Computed values

| Formula | System | Functional | Remark | ΔE of reaction with adsorbates at infinite separation [eV] |
|---|---|---|---|---|
| decomposition of surface-bound CO2 to surface-bound CO and O on Mo(110) already carrying 6.2 O adatoms per nm² | periodic surface cell of 1.12 square nanometres | RPBE//rev-vdW-DF2 | not checked against measurements | -1.59 |